DFT results

hexagonal chromium(II) sulfide (P6$_{3}$/mmc, No. 194) by r²SCAN -> ρ$_{calc}$ 4.37 g/cm³, formation energy with respect to competing phases 27 meV atom⁻¹, cohesive energy 4.09 eV/atom, density of states at the Fermi level 0.41 per eV per atom [experimental value: density = 4.85 g/cm³ (hexagonal); CrS (phase not stated): cohesive energy = 824 kJ/mol, or 4.27 eV per atom (heats of formation)]